Simulation summary

r²SCAN+rVV10 on rescaled rev-vdW-DF2 geometries predicts that a subsurface O interstitial in Al3Sc(111) (Al/Sc termination) (the most weakly bound atom of an adsorbed layer of 4.6 O atoms/nm² (4 per cell), with the others left on the surface, most stable site 2.15 to 4.3 Å deep) (remark: the same calculation in rev-vdW-DF2 missed its lab check on pure metals) has an energy difference ΔE with respect to O at the surface adsorption site of 1.61 eV.
RPBE on rescaled rev-vdW-DF2 geometries gives subsurface oxygen occupying an interstitial position in Si-terminated NiSi2(111) (the most weakly bound atom of an adsorbed layer of 5.9 O atoms/nm² (3 per cell), with the others left on the surface, most stable site 2.58 to 5.16 Å deep) (remark: the same calculation in rev-vdW-DF2 missed its lab check on pure metals; the layer reconstructs the surface, and other reconstructions may be lower; reference state: metastable, as a structure with a displaced host atom lies lower) an energy difference ΔE with respect to O at the surface adsorption site of 1.78 eV.
RPBE on rescaled rev-vdW-DF2 geometries gives subsurface oxygen occupying an interstitial position in Si-terminated PtSi(011) (axes b < a < c, the most weakly bound atom of an adsorbed layer of 10.1 O atoms/nm² (8 per cell), with the others left on the surface, most stable site up to 2.37 Å deep) (remark: the same calculation in rev-vdW-DF2 missed its lab check on pure metals; a host atom moved far off its site; metastable, as a structure with a displaced host atom lies over 1 eV lower; reference state: metastable, as a structure with a displaced host atom lies over 1 eV lower) an energy difference ΔE with respect to O at the surface adsorption site of -0.37 eV.
rev-vdW-DF2 predicts that subsurface O interstitial at the Al-terminated θ-CuAl2(001) surface (the most weakly bound atom of an adsorbed layer of 9.6 O atoms/nm² (7 per cell), with the others left on the surface, most stable site up to 2.15 Å deep) (remark: this method missed its lab check on pure metals; the layer reconstructs the surface, and other reconstructions may be lower; a host atom moved far off its site) has an energy difference ΔE with respect to O at the surface adsorption site of -0.02 eV.
RPBE on rescaled rev-vdW-DF2 geometries predicts that subsurface interstitial O under the Al-terminated γ-TiAl(110) surface (indices of the four-atom cell, the most weakly bound atom of an adsorbed layer of 4.4 O atoms/nm² (3 per cell), with the others left on the surface, most stable site 2.15 to 5 Å deep) (remark: the same calculation in rev-vdW-DF2 missed its lab check on pure metals) has an energy difference ΔE with respect to O at the surface adsorption site of 0.83 eV.
rev-vdW-DF2 predicts that a subsurface O interstitial in NiSi(111) (Ni/Si termination) (axes b < a < c, the most weakly bound atom of an adsorbed layer of 10.4 O atoms/nm² (8 per cell), with the others left on the surface, most stable site up to 2.15 Å deep) (remark: this method missed its lab check on pure metals; the layer reconstructs the surface, and other reconstructions may be lower; metastable, as a structure with another adatom moved lies lower) has an energy difference ΔE with respect to O at the surface adsorption site of 0.66 eV.
RPBE on rescaled rev-vdW-DF2 geometries gives subsurface interstitial O under the Si-terminated C54-TiSi2(111) surface (axes a < b < c, the most weakly bound atom of an adsorbed layer of 4.4 O atoms/nm² (3 per cell), with the others left on the surface, most stable site 2.15 to 4.3 Å deep) (remark: the same calculation in rev-vdW-DF2 missed its lab check on pure metals; the clean surface is partly reconstructed) an energy difference ΔE with respect to O at the surface adsorption site of 2.21 eV.
RPBE on rescaled rev-vdW-DF2 geometries gives subsurface oxygen occupying an interstitial position in Si-terminated CoSi2(111) (the most weakly bound atom of an adsorbed layer of 4.0 O atoms/nm² (2 per cell), with the others left on the surface, most stable site up to 2.58 Å deep) (remark: the same calculation in rev-vdW-DF2 missed its lab check on pure metals; the thin clean slab is slightly more stable with its upper planes slid) an energy difference ΔE with respect to O at the surface adsorption site of 1.59 eV.
RPBE on rescaled rev-vdW-DF2 geometries predicts that subsurface interstitial O under the Ni-terminated δ-Ni2Si(100) surface (axes b < a < c, the most weakly bound atom of an adsorbed layer of 5.7 O atoms/nm² (3 per cell), with the others left on the surface, most stable site 2.15 to 4.3 Å deep) (remark: the same calculation in rev-vdW-DF2 missed its lab check on pure metals; reference state: metastable, as a structure with a displaced host atom lies lower) has an energy difference ΔE with respect to O at the surface adsorption site of 2.44 eV.
r²SCAN+rVV10 on rescaled rev-vdW-DF2 geometries gives Rh(100) with subsurface interstitial O (the most weakly bound atom of an adsorbed layer of 10.4 O atoms/nm² (6 per cell), with the others left on the surface, most stable site 2.15 to 4.3 Å deep) (remark: the same calculation in rev-vdW-DF2 missed its lab check on pure metals; the layer reconstructs the surface, and other reconstructions may be lower) an energy difference ΔE with respect to O at the surface adsorption site of 2.03 eV.
r²SCAN+rVV10 on rescaled rev-vdW-DF2 geometries gives subsurface oxygen occupying an interstitial position in Si-terminated IrSi(011) (axes b < a < c, the most weakly bound atom of an adsorbed layer of 5.1 O atoms/nm² (4 per cell), with the others left on the surface, most stable site 2.15 to 4.3 Å deep) (remark: the same calculation in rev-vdW-DF2 missed its lab check on pure metals; the layer reconstructs the surface, and other reconstructions may be lower; a whole plane shifted sideways, so it may depend on the slab's size; metastable, as a structure with another adatom moved lies lower; reference state: metastable, as a structure with a displaced host atom lies lower) an energy difference ΔE with respect to O at the surface adsorption site of 1.90 eV.
r²SCAN+rVV10 on rescaled rev-vdW-DF2 geometries predicts that subsurface oxygen occupying an interstitial position in Al-terminated Al3Ta(110) (the most weakly bound atom of an adsorbed layer of 10.0 O atoms/nm² (7 per cell), with the others left on the surface, most stable site 2.15 to 5 Å deep) (remark: the same calculation in rev-vdW-DF2 missed its lab check on pure metals; reference state: metastable, as a structure with one of the layer's atoms under the surface lies lower) has an energy difference ΔE with respect to O at the surface adsorption site of 2.11 eV.
BEEF-vdW on rescaled rev-vdW-DF2 geometries predicts that subsurface interstitial O under the Si-terminated NbSi2(10-12) surface (the most weakly bound atom of an adsorbed layer of 4.9 O atoms/nm² (5 per cell), with the others left on the surface, most stable site up to 2.15 Å deep) (remark: the same calculation in rev-vdW-DF2 missed its lab check on pure metals) has an energy difference ΔE with respect to O at the surface adsorption site of 1.70 eV.
RPBE on rescaled rev-vdW-DF2 geometries gives subsurface oxygen occupying an interstitial position in Si-terminated TaSi2(10-12) (the most weakly bound atom of an adsorbed layer of 4.9 O atoms/nm² (5 per cell), with the others left on the surface, most stable site 2.15 to 4.3 Å deep) (remark: the same calculation in rev-vdW-DF2 missed its lab check on pure metals) an energy difference ΔE with respect to O at the surface adsorption site of 3.07 eV.